Computed values

* Li4TaBiNb2O12 (R3), -3% uniaxial strain along [0001]: r2SCAN+D3(BJ) E(ε) − E(0) 6.450 meV atom⁻¹, axial stress under uniaxial loading (tensile positive) -6.402 GPa
* Al3SbAs2 (P3m1), +6.75% shear strain between [11-20] and [1-100]: r²SCAN E(ε) − E(0) 15.38 meV atom⁻¹, shear stress σ_s 2.917 GPa
* YPtBi (F-43m), -3% biaxial strain in the (111) plane: PET-OMat-S (machine-learned potential) E(ε) − E(0) 24.54 meV atom⁻¹, average in-plane stress (σ_xx + σ_yy)/2 (tensile > 0) -5.299 GPa
* B1 BaTe, under uniaxial strain of +3.6% in the [001] direction, other dimensions fixed: PBEsol E(ε) − E(0) 11.04 meV atom⁻¹, axial stress under uniaxial loading (tensile positive) 2.228 GPa
* hexagonal delafossite ScCuO2, biaxial ε_∥ = -1.2%, (10-10) plane: rigid-ion Morse (force field) E(ε) − E(0) 4.805 meV atom⁻¹, average in-plane stress (σ_xx + σ_yy)/2 (tensile > 0) -5.183 GPa
* cubic LaAlO3, -3% strain applied along the [001] axis: PBEsol+D4 E(ε) − E(0) 9.866 meV atom⁻¹, axial stress under uniaxial loading (tensile positive) -10.19 GPa
* Ge1 Si1 W1 (No. 107), -1.2% strain applied along the [110] axis: PET-OMat-S (machine-learned potential) E(ε) − E(0) 2.572 meV atom⁻¹, axial stress under uniaxial loading (tensile positive) -4.795 GPa
* Al1 Ga1 In2 N4 (No. 6), +2% strain applied along the [001] axis: GFN1-xTB (tight binding) E(ε) − E(0) 1.846 meV atom⁻¹, axial stress under uniaxial loading (tensile positive) 1.984 GPa
* cubic SrTiO3 (Pm-3m), -2% biaxial strain in the (111) plane: PBEsol E(ε) − E(0) 11.90 meV atom⁻¹, average in-plane stress (σ_xx + σ_yy)/2 (tensile > 0) -7.979 GPa
* Zn2SiO4-II, -3% equibiaxial strain in (001), other strain components zero: PBEsol E(ε) − E(0) 14.71 meV atom⁻¹, average in-plane stress (σ_xx + σ_yy)/2 (tensile > 0) -7.218 GPa
* Cd2 I1 P1 (No. 160), biaxial ε_∥ = -0.5%, (0001) plane: PBE+D3(BJ) E(ε) − E(0) 0.628 meV atom⁻¹, average in-plane stress (σ_xx + σ_yy)/2 (tensile > 0) -0.490 GPa
* Cu2 O2 Pb1 (No. 15), strained +6.75% in shear between [100] and [010]: LDA E(ε) − E(0) 3.209 meV atom⁻¹, shear stress σ_s 1.106 GPa